A (010)-oriented slab of CdGeN2 (thickness t ≈ 14 Å (ordered-cell indices)) was studied in HISS, where its calculated direct gap E_g,dir equals 2.971 eV.
Ru4IrNiAl4 (P4mm) was studied in r2SCAN meta-GGA, where its a equals 2.934 angstrom and its unit cell dimension c equals 15.20 angstrom.